Formula	Symmetry	Functional	Result
ordered In₀.₅Ga₀.₅Te	#61	HSE06	calculated lowest direct bandgap 1.17 eV; calculated Eg^SOC 1.04 eV
LiF₂	#58	HSE06	calculated lowest direct bandgap 4.10 eV